1. methylated amorphous SiO2 (a model of SiOCH), with 2.8 Si-CH3 and 1.4 OH per nm², reaction O-H* + SiMe2(nBu)(NMe2) → O-SiMe2(nBu)* + HNMe2 (SiMe2(nBu)(NMe2) = butyl(dimethylamino)dimethylsilane), 1.45 nm² cell: ωB97M-V//r2SCAN+rVV10 (remark: not checked against measurements; one patch of a glass that a learned potential made; the slab may have a lower form) reaction energy to the adsorbed products, relative to the separated reactants -1.63 eV, overall energy change of reaction from isolated reactants to isolated products -1.35 eV, desorption energy of the gaseous by-product 0.28 eV
2. *SiF₂I → *SiF₂ + *I on the Ni/Si-terminated NiSi(111) facet: harmonic transition-state theory on rev-vdW-DF2 (remark: this method missed its lab check on barriers) log₁₀ of the forward rate constant k_f (s⁻¹) at 200 °C 10.6, log₁₀ of the forward rate constant k_f (s⁻¹) at 300 °C 10.9, log₁₀ of the forward rate constant k_f (s⁻¹) at 400 °C 11.2, log10 k_b (s⁻¹ per site, unit coverages) at 300 °C 6.5
3. gas-phase ion-pair formation e⁻ + isoprene → CH3C(CH2)CHCH⁺ (rearranged) + H⁻ + e⁻, parent molecule: 2-methyl-1,3-butadiene: CCSD(T)//ωB97X-D3(BJ) (remark: not checked against measurements) thermochemical reaction threshold ΔE(0 K) 10.95 eV
4. aqueous cleavage of the Hf-N bond of Hf(NH2)3-NHHf(NH2)3 (a cluster model of a nitrogen-rich nitride of Hf) by acid hydrolysis with H3O⁺, 3 further explicit waters, etchant at 1 mol/L, hydrolysis: PBE0-D3(BJ)/SMD//B3LYP-D4 (remark: this method missed its lab check; the change with temperature is unreliable; the metal has fewer neighbors than in many solids, so may react far more easily than its film; the metal may hold too few waters; ωB97M-V's barriers on metals are below measured ones; forms with a further bridge, which can be much lower, were left out) log10 of the Eyring rate constant per bond (s⁻¹) at 80 °C and 1 M etchant 8.6, log10 of the Eyring rate constant per bond (s⁻¹) at 160 °C and 1 M etchant 9.6
5. β-Si3N4(0001) with 6.0 NH2 and 6.0 NH per nm², reaction N-H* + SiCl4 → N-SiCl3* + HCl (first ligand exchange), 1.50 nm² cell: r2SCAN+rVV10 ZPE shift of the forward reaction barrier, from the adsorbed state -0.02 eV, ZPE correction to the transition state energy, referenced to the separated reactants 0.03 eV, ZPE shift of the initial-state adsorption energy (before reaction) 0.05 eV, ZPE correction to the reaction energy, separated reactants → separated products -0.13 eV
6. α-Al₂O₃ [R-3c], (Zr_Al + C_O) complex, charge -1, C1 symmetry, local vibrational mode: the 2nd highest of 2: r2SCAN (remark: its lab check passed, but had no case like this; may lie within the host's longitudinal optical band) ¹²C→¹³C isotope shift of the harmonic frequency for the defect's C atom -20.5 cm^-1
7. InGaZnO₄ (amorphous), O atom (bonded to 1 In, 1 Ga and 1 Zn at 1.85 to 2.12 Å), defect-free, quenched sample 7: r2SCAN (remark: such values missed their lab check; a learned potential made the glass) C_Q(¹⁷O) 5.18 MHz, EFG asymmetry parameter η 0.19
8. AlH₃(ads) on Ir(111): rev-vdW-DF2 (remark: this method missed its lab check; a bond is so stretched that an adsorbate may be little more than its pieces) E_ads (negative if bound) -4.26 eV, E_f relative to Al(s) and H₂(g) -2.88 eV
9. perovskite AlCTi₃, r2SCAN structure: PBEsol (remark: the lattice has imaginary phonons at 295 K in one or more functionals) ρ₀λ product (constant mean free path approximation) 16.2 ×10⁻¹⁶ Ω m²
10. freestanding (100)-oriented ZrO₂ thin film 4 cation layers thick, cut from the ferroelectric orthorhombic Pca2_1 phase, polar axis c, in-plane lattice relaxed, with areas as cut, bare: HSE06 on r2SCAN+rVV10 geometries (remark: not checked against measurements) surface energy (mean of both faces) 1.70 J/m2, energy difference E − E_m (m: bulk monoclinic P21/c phase) 746.1 meV per cation, bulk energy of the parent phase with respect to monoclinic P21/c bulk 62.7 meV per cation, size of the vacuum-level shift from one face to the other 0.42 eV
11. non-crystalline In-Zn oxide of metal composition In:Zn = 2:1, In atom (bonded to 6 O; 2.68 Å from the defect) at interstitial H (charge +1; as a hydroxyl; nearest metals Zn at 2.4 Å, In at 2.7 Å, In at 2.7 Å, Zn at 2.8 Å and In at 2.9 Å): LAK on r2SCAN geometries (remark: such values missed their lab check, which had only other elements; a learned potential made the glass; includes a lasting rearrangement of the glass) ¹¹⁵In nuclear quadrupole coupling constant (C_Q) 141 MHz
12. CH₂NH(a) → CH₂(a) + NH(a) at the Si-terminated NbSi₂(10-12) surface: r2SCAN+rVV10//rev-vdW-DF2 (remark: not checked against measurements; the surface itself rearranges) surface reaction energy ΔE, each adsorbate in its own cell -1.17 eV
13. Pt(111) with a terrace F coverage of 0.9 nm⁻², etch step *PtF2 + *F → PtF3(g) (the Pt is an adatom, and takes F from the terrace), 1.07 nm² cell: r2SCAN+rVV10 (remark: not checked against measurements; its electronic state is in doubt) energy change of the surface reaction up to the adsorbed products, without desorption -0.30 eV
14. Si(100)-(2×1):Cl with Cl–Si–Si–Cl dimers, Zr atom (in C8H24N4Zr; bonded to 4 N, and to Cl of the surface) of reacted Zr(NMe2)4 (split into C6H18ClN3Zr (with Cl from the slab, with no bond to the surface) and C2H6N (on Si)), coverage 0.85 per nm²: r2SCAN ΔSCF on r2SCAN+rVV10 geometries (remark: not checked against measurements; other products may be lower; less sure for a transition metal in a compound) core-level Zr 3d5/2 binding-energy shift (relative to Zr bonded to 4 N in gaseous Zr(NMe2)4) 0.54 eV, initial-state part of the Zr 3d5/2 shift (relative to Zr bonded to 4 N in gaseous Zr(NMe2)4) 1.67 eV, final-state (screening) part of the Zr 3d5/2 shift (relative to Zr bonded to 4 N in gaseous Zr(NMe2)4) -1.13 eV
15. gas-phase reaction Hf(CH3)2Cp2 + cyclo[NHSiH2NHSiH2] → Hf(cyclo[NSiH2NHSiH2])(CH3)Cp2 + CH4, second reactant: a molecular model of a silazane ring of two Si; surface modeled: silicon nitride: PW6B95-D3(BJ)//ωB97X-D3(BJ) (remark: not checked against measurements; a structure keeps a stray imaginary mode) enthalpy change of the reaction at 298 K -146.5 kJ mol⁻¹
16. atomic F adsorbed on bare tetragonal W2N(001), of the β-Mo2N type, coverage 0.68 per nm²: vdW-DF2 (remark: may include a relaxation of the slab itself; the clean slab may have lower forms; the surface is metastable, as it has a lower form; a bond of the surface opens) d_min(F_ads-W_surf) 1.98 Å
17. CH₂C(O)CHO(ads) on Cu(111): rev-vdW-DF2 Bader charge on the adsorbate (net) -0.66 e, work function shift on adsorption at 1 adsorbate per 0.9 nm² -1.00 eV, top harmonic vibrational frequency of the adsorbed species 3166 cm^-1
18. gaseous Ru(allyl)I(CO)2⁺, doublet, cation of: (allyl)dicarbonyliodoruthenium: ωB97X-D3(BJ) smallest C-Ru-allyl angle 99 degrees, largest C-Ru-allyl angle 125 degrees, I-Ru-allyl angle 130 degrees
19. clean W(110), MoCl5 adsorbed on a full inhibitor layer of trimethoxy(phenyl)silane (bound by SiPh(OMe)3 → SiC9H13O3* + ½ H2; 1.3 per nm²), 1.48 nm² cell: optB88-vdW//r2SCAN+rVV10 (remark: not checked against measurements) molecular ΔE_ads (negative for binding) -3.24 eV
20. wurtzite GaN with Lu on 41.7% of the cation sites, stress-free, one quasi-random Ga28Lu20N48 cell: r2SCAN+rVV10 crystal volume per cation-sublattice site 26.52 Å3, ratio of the c to the a lattice parameter 1.551, average internal structural parameter u 0.3901
21. rutile SnO2 [P42/mnm], Ni on Sn's site, charge 0, atom: Sn with 6 O at 2.05 to 2.07 Å, 4.8 Å from the defect: HSE06 ΔSCF on r2SCAN geometries (remark: such values missed their lab check, which had only other elements) Sn 3d binding energy shift with respect to the pristine bulk -0.03 eV
22. gaseous Zr(OH)2, name: dihydroxozirconium: binary-encounter-Bethe (BEB) theory on Hartree-Fock orbitals with an ωB97M-V threshold (remark: not checked against measurements; its ionization threshold is unsure; Hartree-Fock's electronic state may differ from DFT's; a ground state's spin is unsure) 50 eV total electron ionisation (EI) cross-section 8.36 Å², 70 eV total electron ionisation (EI) cross-section 8.76 Å², 100 eV total electron ionisation (EI) cross-section 8.57 Å², 200 eV total electron ionisation (EI) cross-section 6.95 Å², 500 eV total electron ionisation (EI) cross-section 4.19 Å², 1000 eV total electron ionisation (EI) cross-section 2.57 Å²
23. reaction Al(Me-amd)(CH3)2* → Al(CH3)2* + Me-amd* on Ru(0001), Me-amd: N,N'-dimethylacetamidinate: rev-vdW-DF2 (remark: this method missed its lab check; a bond is so stretched that an adsorbate may be little more than its pieces) E_a from the adsorbed reactant 0.40 eV
24. IrTe2 [P-3m1], r2SCAN structure: HSE06 + Boltzmann transport with a constant mean free path (remark: not checked against measurements; without dispersion, so weakly bound layers or chains may lie too far apart) transverse ordinary magnetoresistance Δρ/ρ_0 (three-axis mean, B × mean free path = 100 T·nm) 0.72 %, transverse ordinary magnetoresistance Δρ/ρ_0 (three-axis mean, B × mean free path = 1000 T·nm) 24 %, longitudinal orbital magnetoresistance Δρ/ρ at Bℓ = 100 T nm, averaged over three axes 0.58 %, longitudinal orbital magnetoresistance Δρ/ρ at Bℓ = 1000 T nm, averaged over three axes 26 %